Crystal  Symmetry  Method  Distance to the next valence band [eV]
tetragonal Pd2OF2  I4_1/amd, #141  r²SCAN  0.00
cubic Lu3Au3Sb4  I-43d, #220  r²SCAN  0.00